First-principles data

* As_Si at the coincidence interface of tetragonal MoSi2(110) with wurtzite AlN(000-1) terminated by N, lowest-energy site, one solute atom per 0.71 nm², 4:9 surface unit cell match, twist angle 0.1°, AlN strain -2.8% and -3.1%: r2SCAN meta-GGA (remark: an idealized interface, with no sites tried inside the AlN) shortest As-N distance from the solute 1.98 Å, shortest As-Mo distance from the solute 2.56 Å, Bader charge of the As solute -0.13 e, Voronoi volume of the As solute 16.6 Å³